DFT results

Compound; Symmetry; System; Functional; Remark; Defect formation energy [eV]
YTiNO2; I2_12_12_1, orthorhombic; neutral N vacancy defect, 40-atom cell, from the pure elements; DFT-PBEsol; -; 3.00
Si5C; P2/m; neutral C vacancy, 24-atom cell, C-rich; PET-OMat-S (machine-learned potential); -; 0.29
Cs2PdH2; I4/mmm, tetragonal; neutral Cs vacancy defect, 25-atom cell, from the pure elements; WC; doubtful: it includes the strain energy of another functional's geometry; 1.68
ordered In0.625Ga0.375P0.375As0.625; Pmm2, orthorhombic; neutral As antisite on the In site (next to 2 As and 2 P), 32-atom cell, from the pure elements; DFT-PBEsol; -; 1.65